Calculated properties

Cu2Co2Al7 (C2/m) by r2SCAN -> average volume per atom 13 Å³/atom